First-principles data

## GeTe in No. 160, polar rhombohedral structure, uniaxial tension along [10-11], other stresses relaxed
r2SCAN meta-GGA results
Ge-Te bond length (most elongated bond of this type) under a tensile strain of 12.5%: 3.669 angstrom
Ge-Te bond length (most elongated bond of this type) under a tensile strain of 13.8%: 3.711 angstrom
Ge-Te bond length (most elongated bond of this type) under a tensile strain of 15%: 3.753 angstrom
Ge-Te bond length (most elongated bond of this type) under a tensile strain of 17.5%: 3.851 angstrom